Task: estimate the DFT (r2SCAN) result for tetragonal PbVO3 (start: r²SCAN).
Answer: band gap of the r2SCAN starting point for G0W0 1.17 eV

Q: What does r2SCAN+U give for LaMoO3 in Pnma (temperature: 300, grain: 20)?
A: The four-phonon contribution to the total scattering rate of heat-carrying phonons at 300 K (BTE, r2SCAN+U) is 7.4 % and the mean free path at which the normalized cumulative κph reaches 0.5 at 300 K in r²SCAN+U BTE calculations is 49.7 nm.